| Compound | System | Method | Remark | Adsorption energy contribution from nonlocal vdW correlation [eV] |
|---|---|---|---|---|
| CoCp2 adsorbed on hydroxylated wurtzite ZnO(10-10), with 3.0 terminal OH, 3.0 bridging OH and 3.0 H2O per nm² | non-dissociative adsorption, θ = 0.75 nm⁻² | r2SCAN+rVV10 | the gap nearly closes, so it's sensitive to the cell and method | -0.46 |
| SiI4 adsorbed on bare Cu(111) | coverage 1.14 per nm², reacted: split into SiI (on Cu) and 3 × I (on Cu), 3 I-Si bonds opened | r2SCAN+rVV10 | - | -0.98 |